| Compound | Space group | Case | Method | Remark | Result | experimental value |
|---|---|---|---|---|---|---|
| ordered Ge0.25Si0.75 | Fmm2 | - | PET-OMAD-S (machine-learned potential) | - | bulk modulus B 76 GPa | - |
| ZnHfN2 | I-42d | - | PET-OMat-S (machine-learned potential) | - | bulk modulus B 137 GPa | - |
| ordered Ba0.5Sr1.5MgP2 | Cm | - | r2SCAN | - | mass density 3.408 g cm⁻³; average nearest-neighbor distance 2.793 Å; cell length a 16.30 Å; cell length b 4.352 Å; unit-cell edge length c 7.870 Å; lattice angle β of the conventional cell 90.83 ° | - |
| Ba2CdIn | Fm-3m | - | HSE06 | - | volume 38.9 Å³ per atom | - |
| trilead tetraoxide | Pbam | (100) in-plane biaxial strain of +1.5%, no out-of-plane cell relaxation | M06-SX | - | computed energy band gap 2.10 eV | Pb3O4 (P42/mbc): band gap = 2.1 eV (n-type) |
| Zn7S4Te3 | R3m | - | HISS | - | computed energy band gap 1.49 eV | - |
| Zr2TiS3Se3 | R3 | - | r²SCAN+rVV10 | - | hole effective mass (harmonic mean over directions) 0.276 m_0 | - |
| CuCl3 | C2/m | -1.2% axial strain in the [001] direction | PBEsol+D3(BJ) | - | net spin moment 0.00 μB/atom | - |
| GeSi5 | I-4m2 | -2% axial strain in the [110] direction | HSE12s | - | computed lowest direct band-gap energy E_dir 1.104 eV | - |
| HfWRuC | P-6m2 | in the TiWRuC lattice | r2SCAN | - | ρ(300 K) 21.8 μΩ cm | - |
| BaCaPd | P2_1/m | - | HISS | - | density of states N(E) averaged over approximately E_F ± 0.2 eV 0.426 states/eV per atom; G_H 9.45 GPa; E_Hill 24.21 GPa; Hill-averaged Poisson ratio 0.281; longitudinal sound velocity v_l (polycrystalline) 2.766 km/s; aggregate shear-wave velocity V_S 1.527 km/s | - |
| ZnHfO3 | R-3 | - | r²SCAN+D3(BJ)-ATM | - | average electronic part of the relative permittivity 4.330; zero-frequency electronic refractive index (directional average) 2.081; refractive index difference n_e − n_o -0.122 | - |
| ZrNb2C2 | R-3m | - | BEEF-vdW | - | volume 13.7 Å³ per atom | - |
| BaGaAs | P3m1 | - | MS2 | doubtful: the gap is so narrow that the bands may be crossed or inverted | computed lowest direct band-gap energy E_dir 0.769 eV | - |
| TiMnMo | Imma | - | r2SCAN | doubtful | volume 15.2 Å³ per atom | - |
| Ba2AuInO4 | P4/mmm | - | SCAN | - | computed lowest direct band-gap energy E_dir 2.227 eV | - |